0.5 ML O(3-fold hollow)/Mo(110)-(2×1), surface Mo atom (bonded to O and 10 Mo, and to N of the adsorbate; 1.2 Å below the adsorbate-free surface's top heavy atom; one of 2 alike) beside intact adsorbed N2O, coverage 0.89 per nm² / PBEsol ΔSCF on r2SCAN+rVV10 geometries (remark: at best metastable, as a reacted form is lower) / binding energy of the Mo 3d5/2 photoemission line (zero at the Fermi level, calibrated using one measured line): 228.00 eV / Mo 3d5/2 chemical shift referenced to the substrate's own Mo 3d5/2 line: 0.10 eV
arsenic on Si sites in the tetragonal MoSi₂(110) / Ta-terminated WC-type TaN(0001) coincidence interface, one solute atom per 0.71 nm², matched at 4:9 surface cells, rotated by 0.1°, TaN strained by 2.8% and 2.5% / DFT-PBEsol (remark: the same calculation in r2SCAN missed its lab check; an idealized interface, with no sites tried inside the TaN; the conductor would break within itself first) / free-surface minus interface segregation energy per solute atom (Rice-Wang, negative = embrittling), with the solute on the MoSi₂ fracture surface: -0.43 eV
the reaction N(CH3)2* + NH3* → HN(CH3)2* + NH2* on W(110) / rev-vdW-DF2 (remark: this method missed its lab check) / activation barrier from reactants adsorbed at infinite separation: 0.75 eV
Ti(NH₂)F₄ adsorbed on the N/Ti-terminated TiN(100) surface / rev-vdW-DF2 / d_N–H of the adsorbed species: 1.02 Å
silicon–carbon bond scission by the HF₂⁻ ion in water for SiC or SiCO modeled as the cluster Si(OH)₃-CH₂SiH₃, 2 further explicit waters, etchant at 1 mol/L, associative path / LC-ωPBE-D3(BJ)/SMD//B3LYP-D4 (remark: this method missed its lab check) / Gibbs free energy of activation ΔG‡ at 25 °C for the greatest climb from the reactants or any previously reached minimum: 165.0 kJ mol⁻¹ / log10 of the per-bond transition state theory rate in s⁻¹ at 25 °C in 1 M etchant: -16.1
clean GaN(101̄0) surface, etch step *NH2 + *NH → *N + NH3(g) (NH3 forming from NH2 and a neighbouring NH; once the site has reacted with 3 HCl), 0.99 nm² cell / transition-state theory on HSE06-D3(BJ)//r2SCAN+rVV10 (remark: not checked against measurements; the initial surface may have a lower form; the products lie above the transition state) / decadic logarithm of the rate coefficient in s⁻¹ for passage over the barrier at 25 °C: -40.5 / decadic logarithm of the rate coefficient in s⁻¹ for passage over the barrier at 250 °C: -17.1 / decadic logarithm of the rate coefficient in s⁻¹ for passage over the barrier at 600 °C: -4.6
an isolated pair of neutral N and Ta atoms, lowest electronic state found, relative to the separate atoms / scalar-relativistic CCSD(T) (remark: not checked against measurements; less sure, as one determinant describes the pair poorly) / interaction energy at a separation of 0.7 Å: 234.8 eV
3C-SiC (F-43m), La on C's site, charge +3, La relaxed off the site, no free-carrier scattering, 1e20 defects/cm³ / PBEsol (partly with r2SCAN force constants) + T-matrix and Boltzmann transport (remark: the same calculation in r2SCAN missed its lab check on dopants that give free carriers; the defect's scattering is probably a little low; may not be converged in the phonon mesh; from a small supercell, whose images affect the defect strongly) / κL (300 K, defect IFC perturbation only): 176 W/(m K)
Si(111) surface with all other surface sites capped by H, reaction SbH3(g) → SbH2* + H* (dissociative adsorption) at two neighbouring top atoms (bare Si and bare Si), 1.15 nm² cell / RPBE//r2SCAN+rVV10 (remark: not checked against measurements) / pre-reaction adsorption energy, negative when bound: -0.33 eV / reaction energy with the separated reactants as the zero of energy, to the product: -2.36 eV
clean Ru(0001) surface, (cyclopentadienyl)tris(dimethylamido)hafnium adsorbed on a full inhibitor layer of CF3COOH (bound by CF3COOH → C2O2F3* + ½ H2; 6.3 per nm²), less one molecule per cell,, 1.57 nm² cell / r2SCAN+rVV10 (remark: the adsorbed precursor is ionized, so this holds only at about one per cell) / shortest distance from the molecule's H to an inhibitor's F: 2.39 Å / vertical distance of the precursor's Hf above the undisturbed layer's highest heavy atom: 3.5 Å / net molecular charge in the adsorbed state (Bader partitioning): 0.41 e
a free-standing (010) film of 6 cation layers cut from antipolar orthorhombic (Pbca) HfO2, indexed on a 10.0 × 5.2 × 5.0 Å cell, with 5 H2O taken up on each face per 50 Å² cell / r2SCAN+rVV10 (remark: not checked against measurements) / ΔE vs. bulk m-phase (P21/c) and free H₂O at 0 K: -50.4 meV per cation / polymorph energy of the bulk from which the slab was cut, measured from the monoclinic (P21/c) bulk: 24.0 meV per cation
gas-phase dissociative ionization e⁻ + ZrCl(OMe) → Zr(OMe)⁺ + Cl + 2 e⁻ / r2SCAN-D4//ωB97X-D3(BJ) (remark: not checked against measurements; a ground state's spin is unsure) / thermochemical threshold Eth(0 K): 11.14 eV